{"compound": "α-cristobalite SiO2(101) with a single-silanol density of 4.9 nm⁻²", "system": "reaction O-AlMeCl* + OH → O-AlCl(CH2)* + H2O (hydrogen abstraction by a radical; following O-H* + AlMe2Cl → O-AlMeCl* + CH4; the grafted Al is bonded to one O and one OH of the surface), 1.63 nm² cell", "method": "r2SCAN+rVV10", "ε_HOMO of the starting slab relative to the vacuum level [eV]": -7.32, "vacuum-aligned lowest empty level of the slab before the surface reaction [eV]": -1.82, "ε_HOMO of the product slab relative to the vacuum level after removal of any volatile product [eV]": -6.10, "post-reaction slab LUMO (vs. vacuum, any volatile product removed) [eV]": -2.96}